First-principles data

Task: estimate the DFT (r2SCAN) result for CeMgPd in P-62m.
Answer: mean Ce Bader volume 23.8 Å³, mean Mg Bader volume 9.2 Å³ and mean Pd Bader volume 36.8 Å³

Q: What does DFT (r2SCAN) give for EuSn3 in Pm-3m?
A: The volume scaling exponent of the magnetic moment is 0.03 and the incompressibility K is 51.2 GPa.

Q: What does DFT (r2SCAN) give for AgAu4Hf in C2/m?
A: The DOS(E_F) (with SOC) is 0.47 per eV per atom.

Q: What does r2SCAN+rVV10 give for Br6InK5 in C2/m?
A: The energy above hull (E_hull) is 13 meV per atom, the cohesive energy (E_coh) is 3.11 eV per atom and the D_calc is 3.12 g cm⁻³.

Q: What does DFT (r2SCAN) give for Au2BaPd in R-3m?
A: The free-carrier plasma frequency is 5.11 eV, the root mean square (RMS) electron velocity on the Fermi surface is 7.12 ×10⁵ m/s, the ρ_0 × λ is 14.3 ×10⁻¹⁶ Ω m², the smallest intraband plasma frequency is 2.57 eV, the plasma frequency along the direction where it is highest is 5.99 eV and the resistivity scaling figure of merit ρλ for the best axis is 10.8 ×10⁻¹⁶ Ω m².

Task: estimate the hybrid DFT (HSE06) result for Ni2O8P2Sr in R-3.
Answer: largest sphere-integrated Ni moment magnitude 1.73 μ_B

Q: What does DFT (r2SCAN) give for CoGe2La2Ru in P-4m2?
A: The volume scaling exponent of the magnetic moment is 16.9 and the incompressibility K is 60.8 GPa.

Task: estimate the DFT (r2SCAN) result for Cr4GaAlC2 in P-6m2.
Answer: maximum spin moment within an atomic sphere 1.42 μ_B and energy of the lowest competing magnetic order relative to the lowest altermagnetic order -161 meV per magnetic atom

Q: What does DFT (r2SCAN) give for Ca2Pd3Sr2 in C2/m?
A: The interband ε_2 at 3 eV is 5.6 and the interband ε_2 at 5 eV is 3.5.

Q: What does r2SCAN+U give for CaMnIn4O8 in R3m?
A: The O 2p PDOS per atom integrated over occupied states is 5.0 and the occupied O 2p band center relative to the Fermi level is -3.57 eV.

Q: What does DFT (r2SCAN) give for Cd3KO4Rb in Cm?
A: The electron band mass is 0.27 m_0.

Q: What does r2SCAN+rVV10 give for C15H13Cl3LuN3O in P-1?
A: The volume is 11 Å³/atom.

Q: What does r2SCAN+rVV10 give for Sr3SbCl3 in Pm-3m?
A: The energy above hull (E_hull) is 107 meV per atom, the cohesive energy (E_coh) is 4.05 eV per atom, the D_calc is 3.34 g cm⁻³ and the formation energy with SOC is -2.260 eV per atom.

Q: What does DFT (r2SCAN) give for AuHf2Ru in P4/mmm?
A: The resistivity–mean free path product along the worst axis is 12.0 ×10⁻¹⁶ Ω m².

Q: What does DFT (r2SCAN) give for Pt6TiZn5 in C2/m (remark: metallic, and in good metals electrons carry most of the heat)?
A: The K/μ is 2.66, the longitudinal sound velocity is 4.50 km/s, the transverse wave speed c_T is 2.25 km/s, the v_m is 2.53 km/s, the Debye temperature θ_D is 309 K and the minimum lattice thermal conductivity κ_min is 0.85 W m-1 K-1.

Task: estimate the DFT (r2SCAN) result for SSeY in P2_1/c.
Answer: Re ε_r at 633 nm wavelength 6.9 and imaginary part of the dielectric constant at a wavelength of 633 nm 18

Task: estimate the DFT (r2SCAN) result for BCu5Pt6 in Immm.
Answer: reflectance at 450 nm 58 %, reflectance at 550 nm 59 %, reflectance at 633 nm 60 % and reflectance at 650 nm 61 %

Q: What does DFT (r2SCAN) give for Sc2Rh3Al9 in C2/c?
A: The average net Bader charge per Sc atom is 1.48 e, the average net Bader charge per Rh atom is -4.57 e and the average net Bader charge per Al atom is 1.19 e.

Q: What does DFT (r2SCAN) give for Ca7Ge2N2Sn in Cmmm?
A: The mean Ca Bader volume is 14.7 Å³, the mean Sn Bader volume is 52.2 Å³, the mean Ge Bader volume is 39.6 Å³ and the mean N Bader volume is 19.9 Å³.

Q: What does DFT (r2SCAN) give for GaO11V3Zn2 in P-1?
A: The stiffness coefficient c45 is -4.5 GPa, the stiffness coefficient c46 is -0.1 GPa and the stiffness coefficient c56 is -2.9 GPa.

Task: estimate the DFT (r2SCAN) result for S2Zn in Pa-3.
Answer: density of states effective mass for electrons 2.3 m_0, effective conduction band density of states (300 K) 8.6e+19 per cm³, energy separation to the next conduction band 0.38 eV, hole effective mass 0.52 m_0, valence band DOS mass 1.6 m_0 and 300 K effective density of valence-band states N_V 5.2e+19 per cm³

Task: estimate the DFT (r2SCAN) result for C2Ge2Ta3Ti in P3m1.
Answer: average interband dielectric loss factor ε″ over the 800–2500 nm band 37

Task: estimate the DFT (r2SCAN) result for AgAu6 in P4/mmm.
Answer: Ag 4d PDOS per atom integrated over occupied states 9.9, occupied Ag 4d band center relative to the Fermi level -4.63 eV, Au 5d PDOS per atom integrated over occupied states 9.8 and occupied Au 5d band center relative to the Fermi level -4.09 eV

Q: What does DFT (r2SCAN) give for Pt3Rh2Ta in Fddd?
A: The Rh–Rh nearest-neighbor distance is 2.74 Å, the Pt–Pt nearest-neighbor distance is 2.75 Å and the nearest-neighbour Ta–Pt distance is 2.75 Å.